DFT results

formula & system & functional & remark & result \\
\hline
a free-standing (100) film of 16 cation layers cut from tetragonal (P42/nmc) ZrO2 & indexed on a 3.6 × 3.6 × 5.2 Å cell, bare & r2SCAN on r2SCAN+rVV10 geometries & not checked against measurements & surface energy σ (mean of both faces) 1.39 J/m2; energy with respect to the bulk monoclinic (P21/c) phase 282.9 meV per cation; bulk energy of the parent phase with respect to monoclinic P21/c bulk 79.8 meV per cation; abs(E_vac(top face) − E_vac(bottom face)) 0.00 eV \\
InGaZnO4 in a low-density amorphous state at 5.24 g/cm³ & Zn atom (bonded to 4 O; 3.80 Å from the defect) at interstitial H (charge -1; as a hydroxyl; nearest metals Ga at 2.5 Å, Ga at 2.7 Å, In at 2.7 Å, Ga at 3.3 Å and Zn at 3.3 Å) & r2SCAN & not checked against measurements; a learned potential made the glass; metals trap two of the electrons, and in HSE06 such forms are almost never as stable as charge +1; includes a lasting rearrangement of the glass; without the cell's charged background, about 0.2 eV higher per unit of positive charge; with the core hole its sign may differ & ΔEB(Zn 1s, initial state) with respect to the pristine-film Zn average 0.51 eV; change in the atom's initial-state Zn 1s binding energy on introducing the defect -0.13 eV \\